DFT results

Li3Mo15Se19 (P21/m) / r2SCAN / volume 22.0 Å³/atom